DFT results

We ran PBE on ordered Hf₀.₅Zr₀.₅SiS [Imma] and found that its atomic volume is 17 Å³ per atom.

When the (110) surface of zinc-blende InSb [F-43m] (4.7 Å film) is calculated with TPSS, the CBM depth below vacuum is 3.7 eV. When it is measured, the electron affinity is 4.59 eV (single crystal, (110) face, photoelectric threshold minus gap).

When TaNbAsP [Imm2] is calculated with PBEsol, the unit cell dimension a is 3.360 angstrom, the b-axis length is 3.388 angstrom, the lattice parameter c is 11.46 angstrom, the calculated density is 9.665 g cm⁻³, the average nearest-neighbor distance is 2.539 angstrom and the minimum interatomic distance is 2.511 angstrom.

We ran PBE on a 2D sheet of WSSe (remark: doubtful) and found that its CBM depth below vacuum is 3.4 eV.

When Tl₃VSe₃S [R3m] is calculated with PBEsol, the E_f is -0.5 eV/atom.

We ran HSE06 on Bi₂Te₂Se [R3̄m] and found that its calculated bandgap is 0.4 eV. In the lab, it shows a band gap of 0.3 eV (n-type).

We ran PBE on the (010) surface of Ga5AlAs6 [Cm] (6.1 Å film) and found that its CBM depth below vacuum is 4.7 eV.

We ran r²SCAN on ordered Mg₀.₅Zn₀.₅O (010) [Pmc2₁] (thickness t = 16.8 Å) (remark: doubtful: it includes the strain energy of another functional's geometry) and found that its specific surface energy is 1.4 J/m2.

We ran revPBE on ordered HfZrTa₀.₅Nb₀.₅N₃ [C2] (remark: doubtful: it includes the strain energy of another functional's geometry) and found that its E_f is -1.5 eV/atom.

We ran vdW-DF-cx on C40 tantalum digermanide (0001) (thickness t = 13.6 Å) (remark: doubtful: it includes the strain energy of another functional's geometry) and found that its specific surface energy is 2.1 J/m2.

When AuCuSn₂ (112̄0) [P3̄m1] (thickness t = 8.6 Å) is calculated with PBE, the specific surface energy is 0.7 J/m2.

We ran LDA on zinc blende ZnSe (110) (thickness t = 10.0 Å) (remark: doubtful: it includes the strain energy of another functional's geometry) and found that its specific surface energy is 0.5 J/m2. Experimentally, it has a surface energy of 0.6 J/m² ((110) face, fracture energy, fracture experiments).

When BaCoMnGe₂ (010) [Fdd2] (thickness t = 10.6 Å) is calculated with SevenNet-0 (machine-learned potential), the specific surface energy is 0.8 J/m2.

We ran PBE on In at the Sn position (3-fold site) in Sn₄As₃ [R3̄m] (1 in every 16 substituted) and found that its substitution energy is 0.0 eV.

We ran HSEsol on a neutral vacant Cr site in iron thiochromite (FeCr₂S₄) [Fd3̄m] (supercell of 28 atoms) and found that its net spin magnetic moment per cell is 2.002 μ_B and its largest atomic spin magnetic moment is 3.557 μ_B.

When a 2D sheet of HfPt₃Se₄Te₄ [P3m1] (1 monolayer) is calculated with r²SCAN (remark: doubtful: it includes the strain energy of another functional's geometry), the E_f is -0.6 eV/atom.

When Bi at the Se position (site 3 of 3) in TiSSe [P3m1] (1 in every 12 substituted) is calculated with PET-OMat-S (machine-learned potential) (remark: doubtful: it includes the strain energy of another functional's geometry), the substitution energy is 1.4 eV.

We ran PBE on Ga at the Si position (site 1 of 2) in ordered Ge₀.₂₅Si₀.₇₅O₂ [Cmmm] (1 in every 6 substituted) (remark: doubtful: it includes the strain energy of another functional's geometry) and found that its substitution energy is 4.1 eV.

We ran optB88-vdW on chalcopyrite zinc tin diarsenide (110) (thickness t = 10.3 Å) and found that its CBM depth below vacuum is 4.5 eV.

When NaSnN (112̄0) [P6₃mc] (thickness t = 5.0 Å) is calculated with HSE06@PBE, the calculated E_g^dir is 1.523 eV.

When a neutral vacant Zr site (next to 2 C and 4 N) in Zr₂CN [P4/mmm] (32-atom supercell, elemental reference states) is calculated with PET-OMat-S (machine-learned potential), the E_f is 4.9 eV.

When a neutral vacant In site (next to 4 P) in ordered In₀.₆Ga₀.₄P₀.₆As₀.₄ [Cm] (supercell of 30 atoms) is calculated with PBEsol+D3 (remark: doubtful), the net spin magnetic moment per cell is 0.176 μ_B and the largest atomic spin magnetic moment is 0.019 μ_B.

We ran PET-OMat-S (machine-learned potential) on a sheet of BiSbS3 [Cm] (1 layer) (remark: doubtful: it includes the strain energy of another functional's geometry) and found that its E_f is -0.2 eV/atom.

We ran PBE+D3(BJ) on a 2D sheet of Bi₄AsTe₄Cl [C2/m] (1 monolayer) (remark: doubtful: the gap is so narrow that the bands may be inverted) and found that its orientationally averaged effective hole mass (harmonic average) is 0.254 mₑ.